PBEsol on rescaled r²SCAN geometries predicts that a suspended (010)-oriented film, 0.46 nm in thickness, of RhSi (Pnma) (3 atomic layers thick, [100] transport direction, T = 300 K) (remark: not checked against measurements; functionals differ widely on its moments) has a ballistic electrical conductance per unit transverse length of 3.03 G₀/nm, a ballistic conductance per unit cross-sectional area of 0.509 ×10¹⁵ S/m², a per-area ballistic conductance ratio (G/A)/(G/A)_bulk of 4.26 and an electrical conductivity normalized to the bulk value for the same constant relaxation time of 5.96.